Simulation summary

the gas-phase reaction Ru(CO)4(OH2) → Ru(CO)4 + H2O was studied in ωB97M(2)//PBE0-D3(BJ) (remark: this method missed its lab check), where its bond dissociation enthalpy at 298 K equals 33.4 kJ/mol. Within a collision-limit estimate on CCSD(T)//PBE0-D3(BJ), the gas-phase reaction GaCl2(hmds) → GaCl2 + hmds (hmds: bis(trimethylsilyl)amido) (remark: not checked against measurements) is found to have a log10 of an upper bound on the high-pressure rate constant in s⁻¹ (200 °C) of -23.2, a log10 of an upper bound on the high-pressure rate constant in s⁻¹ (300 °C) of -15.6 and a log10 of an upper bound on the high-pressure rate constant in s⁻¹ (400 °C) of -10.2.